First-principles data

Formula; System; Method; Remark; Result
amorphous In-Ga-O with In:Ga = 1:2; "Ga atom (neighbours O at 1.82, 1.94 and 1.98 Å; nearest metal Ga at 2.89 Å; 1.78 Å from the defect) with the most spin in its sphere at an O vacancy (charge +1; the missing O was bonded to 3 Ga; nearest metals Ga at 1.8 Å, Ga at 2.3 Å, Ga at 2.7 Å, Ga at 2.9 Å and Ga at 3.0 Å)"; LAK on r2SCAN geometries; "a learned potential made the glass; it may ionize in a larger cell; this form is never the stable one in HSE06"; "net s spin on the atom (in its PAW sphere) 0.169 electrons; net p spin on the atom (in its PAW sphere) 0.111 electrons; net d spin on the atom (in its PAW sphere) 0.000 electrons"
amorphous InGaZnO4; "O atom (neighbours Zn at 1.97 Å (which has 5 O), In at 2.17 Å (4 O), In at 2.17 Å (5 O), In at 2.21 Å (5 O); 3.07 Å from the defect) at an O vacancy (charge +1; the missing O was bonded to 2 In, 1 Ga and 1 Zn; nearest metals In at 2.1 Å, In at 2.2 Å, Ga at 2.4 Å, Zn at 2.5 Å and In at 3.2 Å)"; LAK on r2SCAN geometries; "a learned potential made the glass; this form is never the stable one in HSE06"; "net s spin on the atom (in its PAW sphere) 0.009 electrons; net p spin on the atom (in its PAW sphere) 0.075 electrons"
amorphous Ga-Zn-O with Ga:Zn = 1:5; "O atom (neighbours Zn at 1.92 Å (which has 3 O), Zn at 1.93 Å (3 O), Zn at 1.93 Å (4 O), Zn at 2.28 Å (4 O); 3.29 Å from the defect) at an O vacancy (charge +1; the missing O was bonded to 4 Zn; nearest metals Zn at 1.8 Å, Zn at 2.3 Å, Zn at 2.5 Å, Zn at 2.7 Å and Zn at 3.1 Å)"; HSE06 on r2SCAN geometries; "a learned potential made the glass; it may ionize in a larger cell; this form is never the stable one in HSE06"; "net s spin on the atom (in its PAW sphere) 0.005 electrons; net p spin on the atom (in its PAW sphere) 0.029 electrons"
amorphous In-Ga-Zn oxide (In:Ga:Zn = 1:1:2); "Ga atom (neighbours O at 1.83, 1.83 and 1.85 Å; nearest metal Zn at 2.88 Å; 1.82 Å from the defect) with the most spin in its sphere at an O vacancy (charge +1; the missing O was bonded to 1 In and 2 Ga; nearest metals Ga at 1.8 Å, Ga at 1.8 Å, In at 2.3 Å, Zn at 3.1 Å and Ga at 3.4 Å)"; HSE06 on r2SCAN geometries; "a learned potential made the glass; this form is never the stable one in HSE06"; "net s spin on the atom (in its PAW sphere) 0.046 electrons; net p spin on the atom (in its PAW sphere) 0.071 electrons; net d spin on the atom (in its PAW sphere) 0.013 electrons"
amorphous In-Ga-Zn-O (In:Ga:Zn = 3:1:2); "H atom (neighbours Zn at 1.69 Å (which has 3 O), Zn at 1.96 Å (4 O); nearest O at 2.34 and 2.52 Å) with the most spin in its sphere at an O vacancy holding two H (charge +1; as two H on metals; the missing O was bonded to 2 In, 1 Ga and 1 Zn; nearest metals In at 2.1 Å, In at 2.1 Å, Ga at 2.3 Å, Zn at 2.8 Å and Ga at 3.3 Å)"; r2SCAN; "a learned potential made the glass; this form is never the stable one in HSE06"; net s spin on the atom (in its PAW sphere) 0.212 electrons
amorphous In-Ga-O with In:Ga = 1:5; "O atom (neighbours Ga at 1.86 Å (which has 4 O), Ga at 1.93 Å (5 O), In at 2.04 Å (5 O); 2.59 Å from the defect) at interstitial H (charge 0; as unbonded H; nearest metals Ga at 2.2 Å, Ga at 2.9 Å, Ga at 3.0 Å, Ga at 3.1 Å and Ga at 3.1 Å)"; HSE06 on r2SCAN geometries; "a learned potential made the glass; this form is never the stable one in HSE06"; "net s spin on the atom (in its PAW sphere) 0.001 electrons; net p spin on the atom (in its PAW sphere) 0.029 electrons"
amorphous In-Ga-Zn-O (In:Ga:Zn = 2:1:1); "O atom (neighbours Zn at 1.85 Å (which has 3 O), In at 2.07 Å (4 O), In at 2.17 Å (6 O); 3.17 Å from the defect) at an O vacancy (charge +1; the missing O was bonded to 1 In, 1 Ga and 1 Zn; nearest metals Ga at 1.6 Å, In at 2.3 Å, Zn at 2.6 Å, Ga at 3.4 Å and Zn at 3.5 Å)"; LAK on r2SCAN geometries; "a learned potential made the glass; this form is never the stable one in HSE06"; "net s spin on the atom (in its PAW sphere) 0.004 electrons; net p spin on the atom (in its PAW sphere) 0.068 electrons"
amorphous In-Ga-Zn-O (In:Ga:Zn = 2:3:1); "In atom (neighbours O at 2.08, 2.11, 2.18, 2.18 and 2.49 Å; nearest metal Ga at 3.20 Å; 5.49 Å from the defect) at an O vacancy (charge +1; the missing O was bonded to 1 In and 2 Ga; nearest metals Ga at 1.8 Å, In at 2.1 Å, Ga at 2.6 Å, Ga at 3.4 Å and Ga at 3.7 Å)"; LAK on r2SCAN geometries; "a learned potential made the glass; this form is never the stable one in HSE06"; "net s spin on the atom (in its PAW sphere) 0.002 electrons; net p spin on the atom (in its PAW sphere) 0.001 electrons; net d spin on the atom (in its PAW sphere) 0.000 electrons"